At the transition-state theory on optB88-vdW//r2SCAN+rVV10 level, the reaction WF6 → WF5* + F* at a full inhibitor layer of bis(dimethylamino)dimethylsilane (bound by SiMe2(NMe2)2 → SiC4H12N* + C2H6N*; 1.3 per nm²), less one molecule per cell, on bare W(110) (1.48 nm² cell, gas at 10 Pa) (remark: not checked against measurements; with estimated vibrations) shows a base-10 logarithm of the unimolecular rate constant from the adsorbed state in s⁻¹ at 400 °C of 9.8.

According to transition-state theory on rev-vdW-DF2//r2SCAN+rVV10, the reaction [C3H2N2]H* + Ru(EtCp)2 → [C3H2N2]Ru(EtCp)* + EtCpH (Ru(EtCp)2 = bis(ethylcyclopentadienyl)ruthenium) at a full inhibitor layer of imidazole (bound by imidazole → C3H3N2* + ½ H2; 6.1 per nm²), less one molecule per cell, on Cu(111) (clean surface) (1.48 nm² slab cell, gas phase at 10 Pa) (remark: not checked against measurements; a higher saddle may lie on the way; a spectator ligand has slipped on or left its metal; an unconfirmed saddle; with estimated vibrations) has a base-10 logarithm of the unimolecular rate constant from the adsorbed state in s⁻¹ at 250 °C of -20.5.

According to transition-state theory on rev-vdW-DF2//r2SCAN+rVV10, the reaction N-H* + Hf(NMe2)4 → N-Hf(NMe2)3* + HNMe2 (Hf(NMe2)4 = tetrakis(dimethylamido)hafnium) at a full inhibitor layer of 1,2-ethanedithiol (bound by ethanedithiol + NH2* → C2H5S2* + NH3; 3.4 per nm²) on amorphous Si₃N₄ with 4.3×10¹⁴ cm⁻² NH₂ and 4.3×10¹⁴ cm⁻² NH (1.16 nm² slab cell, gas phase at 10 Pa) (remark: not checked against measurements; an unconfirmed saddle; its edge-sharing tetrahedra may be unusually reactive; one patch of a glass that a learned potential made; the reference layer relaxed to a lower form; the slab has a lower form; with estimated vibrations) has a base-10 logarithm of the unimolecular rate constant from the adsorbed state in s⁻¹ at 250 °C of -12.0.

According to transition-state theory on rev-vdW-DF2//r2SCAN+rVV10, the reaction O-H* + Hf(MeCp)2Me(OMe) → O-Hf(MeCp)2(OMe)* + CH4 (Hf(MeCp)2Me(OMe) = methoxo(methyl)bis(methylcyclopentadienyl)hafnium) on hydroxylated α-cristobalite SiO₂(101) (4.9 single silanols/nm²) (1.63 nm² slab cell, gas phase at 10 Pa) (remark: this method missed its lab check on sticking probabilities; an upper limit; with estimated vibrations) has a base-10 logarithm of the unimolecular rate constant from the adsorbed state in s⁻¹ at 250 °C of 2.6.

According to transition-state theory on HSE06-D3(BJ)//r2SCAN+rVV10, the reaction O-H* + Hf(NMe2)4 → O-Hf(NMe2)3* + HNMe2 (Hf(NMe2)4 = tetrakis(dimethylamido)hafnium) at a full inhibitor layer of octylphosphonic acid (bound by OctPO3H2 + OH* → PC8H17O3* + H* + H2O; 5.0 per nm²), less one molecule per cell, on amorphous HfO₂ with 6.7 OH/nm² (1.19 nm² slab cell, gas phase at 10 Pa) (remark: not checked against measurements; from a constrained structure, not a true saddle; one patch of a glass that a learned potential made; the reference layer relaxed to a lower form; with estimated vibrations) has a base-10 logarithm of the unimolecular rate constant from the adsorbed state in s⁻¹ at 250 °C of -44.8.

At the transition-state theory on rev-vdW-DF2//r2SCAN+rVV10 level, the reaction Ru(CO)3(dmbd·H)* + H2 → RuH(CO)3(dmbd·H)* + H* (with that H on an atom that held the fragment) on TiN(111), with a full layer of O in the places of the next N, and H on one O in three, carrying the product of O-H* + Ru(dmbd)(CO)3 → O-Ru(CO)3(dmbd·H)* (0.93 nm² cell, gas at 10 Pa) (remark: not checked against measurements; includes a rearrangement of the surface; with estimated vibrations) shows a base-10 logarithm of the unimolecular rate constant from the adsorbed state in s⁻¹ at 250 °C of 12.6.

According to transition-state theory on rev-vdW-DF2//r2SCAN+rVV10, the reaction O-[C3H9Si]* + InMe3 → O-InMe2* + [C3H9Si]Me (InMe3 = trimethylindium) at a full inhibitor layer of (dimethylamino)trimethylsilane (bound by SiMe3(NMe2) + H* → SiC3H9* + C2H7N; 2.7 per nm²) on amorphous Al₂O₃ with 7.2 OH/nm² (1.11 nm² slab cell, gas phase at 10 Pa) (remark: not checked against measurements; one patch of a glass that a learned potential made; the slab has a lower form; with estimated vibrations) has a base-10 logarithm of the unimolecular rate constant from the adsorbed state in s⁻¹ at 250 °C of -7.3.

At the transition-state theory on rev-vdW-DF2//r2SCAN+rVV10 level, the reaction Ru(EtCp)2 → C14H17Ru* + H* (by C-H scission; Ru(EtCp)2 = bis(ethylcyclopentadienyl)ruthenium) at a full inhibitor layer of 1-octanethiol (bound by OctSH → C8H17S* + ½ H2; 5.7 per nm²) on Ru(0001) (clean surface) (1.57 nm² slab cell, gas phase at 10 Pa) (remark: not checked against measurements; from a constrained structure, not a true saddle; the inhibitors move aside, over an unknown barrier; with estimated vibrations) shows a base-10 logarithm of the unimolecular rate constant from the adsorbed state in s⁻¹ at 250 °C of -69.8.

According to transition-state theory on rev-vdW-DF2//r2SCAN+rVV10, the reaction HfCpCl3 → Hf(C5H5)Cl2* + Cl* (HfCpCl3 = trichloro(cyclopentadienyl)hafnium) on bare TaN(100) (cubic, distorted) (1.54 nm² slab cell, gas phase at 10 Pa) (remark: this method missed its lab check on sticking probabilities; a structure isn't fully relaxed; its electronic state is in doubt; the ideal slab's distortion is peculiar to this cell) has a base-10 logarithm of the unimolecular rate constant from the adsorbed state in s⁻¹ at 250 °C of 4.1.

At the transition-state theory on rev-vdW-DF2//r2SCAN+rVV10 level, the reaction Ru(EtCp)2 → Ru(EtCp)* + EtCp* (Ru(EtCp)2 = bis(ethylcyclopentadienyl)ruthenium) at a full inhibitor layer of trimethoxy(propyl)silane (bound by Si(nPr)(OMe)3 → SiC6H15O3* + ½ H2; 1.4 per nm²) on Co(0001) (clean surface) (1.47 nm² slab cell, gas phase at 10 Pa) (remark: not checked against measurements; from a constrained structure, not a true saddle; with estimated vibrations) shows a base-10 logarithm of the unimolecular rate constant from the adsorbed state in s⁻¹ at 250 °C of 4.4.

At the transition-state theory on rev-vdW-DF2//r2SCAN+rVV10 level, the reaction Ta(NtBu)(NMe2)3 → C10H26N4Ta* + H* (by C-H scission; Ta(NtBu)(NMe2)3 = (tert-butylimido)tris(dimethylamido)tantalum) at a full inhibitor layer of aniline (bound by aniline → C6H6N* + ½ H2; 2.6 per nm²) on bare Mo(110) (1.54 nm² cell, gas at 10 Pa) (remark: not checked against measurements; an unconfirmed saddle; with estimated vibrations) shows a base-10 logarithm of the unimolecular rate constant from the adsorbed state in s⁻¹ at 250 °C of -6.2.

At the transition-state theory on ωB97M-V//r2SCAN+rVV10 level, the reaction Si-H* + Hf(NEtMe)4 → Si-Hf(NEtMe)3* + HNEtMe (Hf(NEtMe)4 = tetrakis(ethylmethylamido)hafnium) on Si(100)-(2×1) with one Si–NH₂ and one Si–H per dimer and all Si–NH₂ sites along the same edge of the row (1.18 nm² slab cell, gas phase at 10 Pa) (remark: r2SCAN+rVV10 missed its lab check on sticking probabilities; a lower path may exist; crowded by its periodic images; with estimated vibrations) shows a base-10 logarithm of the unimolecular rate constant from the adsorbed state in s⁻¹ at 250 °C of -0.4.